Computed values

Crystal & Symmetry & System & Functional & Volume [Å³/atom] \\
\hline
Pt6AlIn & P4/mmm & P4/mmm order with 33% unlike pairs & PET-MAD-S 1.6 (machine-learned potential) & 15 \\